{"formula": "RhPdF6", "sg": "#148", "xc": "r²SCAN", "F_vib(50 K) [meV per atom]": 55, "F_vib(100 K) [meV per atom]": 53, "F_vib(200 K) [meV per atom]": 42, "F_vib(298 K) [meV per atom]": 22, "F_vib(600 K) [meV per atom]": -76, "F_vib(1000 K) [meV per atom]": -263}
{"formula": "delta-Al3Ni2", "sg": "#164", "xc": "r²SCAN", "F_vib(50 K) [meV per atom]": 48, "F_vib(100 K) [meV per atom]": 46, "F_vib(200 K) [meV per atom]": 37, "F_vib(298 K) [meV per atom]": 17, "F_vib(600 K) [meV per atom]": -82, "F_vib(1000 K) [meV per atom]": -271}